First-principles data

DFT (r2SCAN) predicts that IrRu (P-6m2) has an average Bader volume per Ru atom of 13.0 Å^3 and an average Bader volume per Ir atom of 14.7 Å^3.

DFT (r2SCAN) gives Pt4Fe3W2 (C2/m) an average partial charge on tungsten by Bader partitioning of 0.94 e, an average partial charge on iron by Bader partitioning of 0.51 e and an average partial charge on platinum by Bader partitioning of -0.85 e.

DFT (r2SCAN) predicts that CuZr4C2N (R-3m) has an average partial charge on zirconium by Bader partitioning of 1.85 e, an average partial charge on copper by Bader partitioning of -1.25 e, an average partial charge on carbon by Bader partitioning of -2.12 e and an average partial charge on nitrogen by Bader partitioning of -1.90 e.

DFT (r2SCAN) predicts that Ga4RhCoY2 (Amm2) has a second-order elastic constant C44 of 7.9 GPa, a second-order elastic constant C55 of 43.8 GPa and a second-order elastic constant C66 of 73.3 GPa.